Computed values

Within DD-PBE0, oxygen interstitial (O_i) in a-In-Ga-Zn-O with In:Ga:Zn = 2:3:1 (at a site where it rests at charge 0 as a peroxide ion, with O bonded to Ga at 2.11 Å, In at 2.20 Å, In at 2.54 Å, and O bonded to Ga at 2.16 Å, In at 2.17 Å, In at 2.48 Å, Fermi level at the conduction band minimum, against ½O2) (remark: a learned potential made the glass; not checked against measurements, and a related check on crystals missed; a single hole may be bound too weakly; one site in one model; includes a lasting rearrangement of the glass; a lower form of another sort isn't counted) is found to have a formation energy in charge state -1 of -0.29 eV.
Within HISS, interstitial O in amorphous In-Ga-Zn oxide (In:Ga:Zn = 2:1:3) (at a site where it rests at charge 0 as a peroxide ion, with O bonded to Zn at 1.99 Å, Zn at 2.01 Å, Zn at 2.41 Å, and O bonded to Zn at 2.05 Å, Zn at 2.18 Å, In at 2.27 Å, Fermi level at the conduction band minimum, against ½O2) (remark: a learned potential made the glass; not checked against measurements, and a related check on crystals missed; one site in one model; includes a lasting rearrangement of the glass) is found to have a formation energy in charge state 0 of 0.69 eV and a formation energy in charge state -2 of -1.20 eV.
Mo(cyclo[CCHCHCHCH])Cp adsorbed on Mo/N-terminated β-Mo2N(001) was studied in optB88-vdW//rev-vdW-DF2 (remark: the same calculation in rev-vdW-DF2 missed its lab check), where its ΔE$_f$ (vs. Mo(s), CH$_4$(g), H$_2$(g)) equals 8.88 eV.
self-trapped holes (a peroxide at charge +2) in amorphous In-Ga-Zn oxide (In:Ga:Zn = 5:1:3) (on atoms within a few Å of an O site at the top of the valence band, originally bonded to Zn at 1.98 Å, Ga at 1.99 Å, Zn at 2.16 Å, In at 2.16 Å, Fermi level at the conduction band minimum, against the perfect film) was studied in r²SCAN (remark: a learned potential made the glass; not checked against measurements, and a related check on crystals missed; one site in one model; the holes would rather be in the valence band), where its formation energy in charge state +2 equals 2.15 eV.
Al(CH3CH(CH2)CH3)Br adsorbed on Al-terminated Al3Ti(110) was studied in r2SCAN+rVV10//rev-vdW-DF2 (remark: the same calculation in rev-vdW-DF2 missed its lab check), where its formation energy referenced to solid Al and gas-phase HBr, CH$_4$ and H$_2$ equals 0.27 eV.
interstitial molecular O$_2$ in amorphous InGaZnO$_4$ quenched at 270 K/ps (site beside a cavity, triplet O$_2$ when q = 0, no metal–O bond at either end, n-type limit with E$_F$ at the CBM, vs. O$_2$ gas) was studied in r²SCAN (remark: a learned potential made the glass; not checked against measurements, and a related check on crystals missed; without dispersion; one site in one model; includes a lasting rearrangement of the glass), where its formation energy in charge state -1 equals -0.37 eV and its formation energy in charge state -2 equals -0.96 eV.
Within optB88-vdW//rev-vdW-DF2, cyclo[CCHCHCHCH] adsorbed on Rh(111) precovered with 4.0 CO per nm² (cell cross-section 1.01 nm^2) (remark: the same calculation in rev-vdW-DF2 missed its lab check on clean surfaces) is found to have a formation energy with CH$_4$(g) and H$_2$(g) as reference states of 4.70 eV and an adsorption energy penalty vs. the clean surface (positive = weaker binding) of -0.19 eV.
Mo(N(CH3)2)2 adsorbed on Si-terminated tetragonal MoSi2(112) precovered with 14.5 Si per nm² (cell cross-section 1.65 nm^2) was studied in r2SCAN+rVV10//rev-vdW-DF2 (remark: the same calculation in rev-vdW-DF2 missed its lab check on clean surfaces; the surface itself rearranges; the search may have missed a lower arrangement of the layer), where its formation energy referenced to solid Mo and gas-phase CH$_4$, NH$_3$ and H$_2$ equals 3.25 eV.
Within DD-PBE0, one N atom replacing one O atom in amorphous In-Ga-Zn oxide (In:Ga:Zn atomic ratio 1:1:4) (in place of an O atom that was bonded to Zn at 1.97 and 1.97 Å and In at 2.08 and 2.48 Å, Fermi level at the bottom of the conduction band, with 1/2 N$_2$ and 1/2 O$_2$ as references) (remark: a learned potential made the glass; not checked against measurements, and a related check on crystals missed; a single hole may be bound too weakly; one site in one model) is found to have a formation energy in charge state 0 of 4.75 eV.
Within r²SCAN, F on O's site in amorphous Ga-Zn oxide (Ga:Zn = 1:1) (at an O site originally bonded to Ga at 1.80 Å, Ga at 1.83 Å, Zn at 1.95 Å, Fermi level at the conduction band minimum, against ½F2 and ½O2) (remark: a learned potential made the glass; not checked against measurements; one site in one model; in a larger cell the conduction band may take its electrons) is found to have a formation energy in charge state -1 of 0.81 eV.
a Si vacancy near the interface of SiO2 on 4H-SiC(11-20) (5.3 Å into the 4H-SiC from interface 2, at a site bonded to 4 C, Fermi level at the VBM of 4H-SiC, against Si) was studied in HISS (remark: one site in one model; not checked against measurements), where its defect formation energy in charge state -1 equals 9.90 eV, its defect formation energy in charge state -2 equals 12.73 eV, its defect formation energy in charge state -3 equals 16.02 eV and its defect formation energy in charge state -4 equals 19.84 eV.
a Si vacancy near the interface of SiO2 on Si(001) under 1.5% biaxial compression (at a depth of 2.1 Å in the Si from interface 1, site bound to 4 Si, Fermi energy at the Si valence band edge, Si as reference state) was studied in HSE (remark: one site in one model; not checked against measurements), where its defect formation energy in charge state +1 equals 1.76 eV, its defect formation energy in charge state 0 equals 2.13 eV, its defect formation energy in charge state -1 equals 2.75 eV and its defect formation energy in charge state -2 equals 3.69 eV.
adsorbed Al(N(CH$_3$)$_2$)(C$_2$H$_5$) on the Al-terminated (110) facet of Al$_3$Ta was studied in optB88-vdW//rev-vdW-DF2 (remark: the same calculation in rev-vdW-DF2 missed its lab check), where its formation energy referenced to solid Al and gas-phase CH$_4$, NH$_3$ and H$_2$ equals 1.24 eV.
Mo(cyclo[C(CH$_2$)CHCHCHCHCH]) adsorbed at the (110) face of Mo was studied in RPBE//rev-vdW-DF2 (remark: the same calculation in rev-vdW-DF2 missed its lab check), where its ΔE$_f$ (vs. Mo(s), CH$_4$(g), H$_2$(g)) equals 8.09 eV.
Within optB88-vdW//rev-vdW-DF2, Ru(cyclo[CCHCHCHCHCH]) adsorbed at the (10$\bar{1}$1) face of Ru (remark: the same calculation in rev-vdW-DF2 missed its lab check) is found to have a ΔE$_f$ (vs. Ru(s), CH$_4$(g), H$_2$(g)) of 5.33 eV.
a single H substituting for one O in amorphous Ga–Zn oxide of composition Ga:Zn = 2:1 (site-averaged, E$_F$ at the CBM, relative to ½O$_2$ and ½H$_2$) was studied in HISS (remark: a learned potential made the glass; not checked against measurements), where its formation energy in charge state +1 equals 4.54 eV.